When Li_Al substitutional defect at the 180° DW on (10-10) in wz-AlN (the zigzag inversion boundary IDB*, charge -2, one defect per 185 Å² of wall) is calculated with r2SCAN+rVV10 (remark: not checked against measurements; uncorrected for its images' field, which can attract the wall), the binding energy to the wall (positive if they attract) is 0.266 eV and the size of its energy difference between the two domains is 0.000 eV.
When V_O at the 180° (010) DW in polar o-phase HfO2 (Pca2_1) (with the tetragonal pattern kept and the polar layers in register, at -2% biaxial strain across the polar axis, charge +2, defect at (0.25, 0.75, 0.25) of the non-polar parent's cell, 3-fold O site, one defect per 52 Å² of wall) is calculated with r2SCAN+rVV10 (remark: not checked against measurements; the two domains differ here, though by symmetry they shouldn't; the periodic cell distorts the wall's potential step; the wall slides freely from some places; the wall is held partway through a step, so it depends on the defects' spacing; uncorrected for its images' field, which can attract the wall), the binding energy to the wall (positive if they attract) is 0.808 eV.
When lanthanum replacing hafnium paired with a vacancy of oxygen at the 180-degree domain wall on (100) in polar orthorhombic (Pca21) HfO2 (with the tetragonal pattern reversed and the polar layers in register, charge +1, defect at (0, 0, 0) and (-0.25, -0.25, 0.25) of the non-polar parent's cell, 3-fold O site, one defect per 51 Å² of wall) is calculated with LDA on r2SCAN+rVV10 geometries (remark: not checked against measurements; the wall slides freely from some places; the wall is held partway through a step, so it depends on the defects' spacing; uncorrected for its images' field, which can attract the wall), the binding energy to the wall (positive if they attract) is 1.001 eV.
When Ga-site B paired with Ga-site Sc at the (21-30) 180° domain boundary in GaN (wurtzite) (an IDB* with a kink every 2½ cells, whose step moves those kinks, charge 0, defect at (0.333, 0.667, 0) and (-0.667, -0.333, 0) of the non-polar parent's cell, one defect per 87 Å² of wall) is calculated with HSE06 on r2SCAN+rVV10 geometries (remark: not checked against measurements), the binding energy to the wall (positive if they attract) is 0.348 eV and the size of its energy difference between the two domains is 0.000 eV.
When N substituting for O at the head-to-tail 90° (101) domain wall in tetragonal PbTiO3 (charge -1, defect at (0, 0.5, 0.5) of the non-polar parent's cell, one defect per 89 Å² of wall) is calculated with r2SCAN on r2SCAN+rVV10 geometries (remark: not checked against measurements; the periodic cell distorts the wall's potential step; uncorrected for its images' field, which can attract the wall), the binding energy to the wall (positive if they attract) is 0.120 eV and the size of its energy difference between the two domains is 0.050 eV.
We ran r2SCAN on r2SCAN+rVV10 geometries on P_N substitutional defect at the 180° DW on (10-10) in wz-AlN (the zigzag inversion boundary IDB*, charge 0, one defect per 185 Å² of wall) (remark: not checked against measurements) and found that its binding energy to the wall (positive if they attract) is 0.039 eV and its size of its energy difference between the two domains is 0.000 eV.
We ran HSE06 on r2SCAN+rVV10 geometries on Y in place of Hf at the 180° domain wall on (010) in polar orthorhombic (Pca21) HfO2 (with the tetragonal pattern kept and the polar layers in register, at -2% biaxial strain across the polar axis, charge -1, defect at (0, 0, 0) of the non-polar parent's cell, one defect per 52 Å² of wall) (remark: not checked against measurements; the wall is held partway through a step, so it depends on the defects' spacing; uncorrected for its images' field, which can attract the wall) and found that its binding energy to the wall (positive if they attract) is 0.202 eV.
When substitutional aluminum at the Hf site in the 180° polarization domain wall lying on (010) in Pca2_1 HfO2 (with the tetragonal pattern kept and the polar layers in register, at -2% biaxial strain across the polar axis, charge -1, defect at (0, 0, 0) of the non-polar parent's cell, one defect per 52 Å² of wall) is calculated with r2SCAN+rVV10 (remark: not checked against measurements; the wall slides freely from some places; the wall is held partway through a step, so it depends on the defects' spacing; uncorrected for its images' field, which can attract the wall), the binding energy to the wall (positive if they attract) is 0.219 eV.
We ran r2SCAN+rVV10 on Ga-site Mg paired with Ga-site Hf at the (21-30) 180° domain boundary in GaN (wurtzite) (an IDB* with a kink every 2½ cells, whose step moves those kinks, charge 0, defect at (0.333, 0.667, 0) and (-0.667, -0.333, 0) of the non-polar parent's cell, one defect per 87 Å² of wall) (remark: not checked against measurements) and found that its binding energy to the wall (positive if they attract) is 0.135 eV and its size of its energy difference between the two domains is 0.000 eV.
When substitutional cerium at the Hf site in the 180° polarization domain wall lying on (100) in Pca2_1 HfO2 (with the tetragonal pattern reversed and the polar layers in register, charge 0, defect at (0, 0, 0) of the non-polar parent's cell, one defect per 51 Å² of wall) is calculated with r2SCAN+rVV10 (remark: not checked against measurements), the binding energy to the wall (positive if they attract) is 0.285 eV and the size of its energy difference between the two domains is 0.003 eV.